Crystal & Symmetry & Case & Method & Distance from the Sr atom to its nearest neighbour, As (charge 0) [Å] & Displacement of the Sr atom from the lattice site (charge 0) [Å] & Distance from the Sr atom to its nearest neighbour, As (charge -1) [Å] & Displacement of the Sr atom from the lattice site (charge -1) [Å] \\
\hline
cubic ordered Ga₀.₈₇₅Al₀.₁₂₅As & F4̄3m & Sr replacing Ga, site 24g of an ordered alloy, 4 As neighbours, ⟨d⟩ = 2.46 Å & DD-RSH-CAM & 2.82 & 0.88 & 2.83 & 0.64 \\
cubic ordered In₀.₂₅Al₀.₇₅As & P4̄3m & Sr replacing Al, atomically ordered alloy & HSE06 & 2.89 & 0.48 & 2.86 & 0.08 \\